Calculations on the gas-phase dissociative electron attachment e⁻ + MgH(NH2) → MgH⁻ + NH2 with ωB97M-V//ωB97X-D3(BJ) (remark: not checked against measurements) yield a minimum energy thermochemically required for the reaction at 0 K of 2.84 eV.
Calculations on Mg migration by the vacancy mechanism in theta-Al2O3 (C2/m) (path: the lowest for long-range travel along one line, on Al's site, paired with a vacancy of Al, charge -4) with DFT-HSE06 (remark: the pair may not be bound; not checked against measurements) yield a migration energy barrier of 2.72 eV.
Calculations on P42/nmc-phase Hf0.5Zr0.5O2 whose cation sites are 6.25% Cr and whose O sites are 1.56% vacant, the vacancies compensating the dopant (stress-free, one quasi-random Hf15Zr15Cr2O63 cell) with r²SCAN+rVV10 (remark: the tetragonal cell is distorted, and is tetragonal only on average) yield an average Z*_Born(Cr) of 3.35 e, an average Z*_Born(Hf) of 5.21 e, an average Z*_Born(Zr) of 5.36 e and an average Z*_Born(O) of -2.63 e.
With r²SCAN on r²SCAN+rVV10 geometries, we obtain for an O atom (in O4Ru; bonded to Ru, and to C of the surface) of reacted RuO4 (turned into CH3O4Ru (with CH3 from the slab, on Si)) on non-crystalline SiO2 carrying 4.1 Si-CH3 terminations per nm² of surface (coverage 0.69 per nm²) (remark: one small patch, and a learned potential made the glass; other products may be lower; less sure, as electrons probably drifted into a level that the hole pulls down) a Bader charge of O with the core hole (hole charge included) of -0.58 e and a Bader electron gain ΔN of the adsorbate in response to core ionization (overestimates the transferred charge) of 0.30.
With B3LYP-D4/C-PCM, we obtain for Si–H bond cleavage by aqueous HF in Si(OSiH3)2(SiH3)-H (a cluster model of the native oxide on Si) (3 further explicit waters, etchant at 1 mol/L, associative path) (remark: this method missed its lab check) a Gibbs free energy increase at 25 °C between the two points that define the ωB97M-V barrier of 90.3 kJ/mol.
With r²SCAN+rVV10, we obtain for polar orthorhombic (Pca21) ZrO2 with Al on 6.25% of the cation sites, Y on 6.25% of the cation sites and compensating vacancies on 3.12% of the O sites (stress-free, one quasi-random Zr28Al2Y2O62 cell) (remark: a more distorted form of the stress-free polar phase is lower) an ECN(O) of 3.2 and an average length of bonds to O of 2.119 angstrom.
With r²SCAN+rVV10, we obtain for Si(nPr)Cl3 adsorbed on bare Ru(0001) (coverage 0.99 per nm², intact) (remark: at best metastable, as a reacted form is lower in r2SCAN+rVV10) a surface preparation energy (distortion to the adsorption geometry) of 0.07 eV, a deformation energy of the adsorbate of 0.06 eV, an E_int between the deformed adsorbate and surface of -1.22 eV and a nonlocal dispersion component of E_ads of -0.73 eV.
Calculations on the reaction [C2H3O2]* + Hf(NO3)4 → NO3* + [C2H3O2]Hf(NO3)3* at a full inhibitor layer of acetic acid (bound by AcOH → C2H3O2* + ½ H2; 6.7 per nm²), less one molecule per cell, on bare Cu(111) (1.48 nm² cell) with r²SCAN+rVV10 (remark: not checked against measurements; from a constrained structure, not a true saddle; the top may be a constrained point on the way into the layer) yield an ETS − E(separated reactants) of -0.60 eV.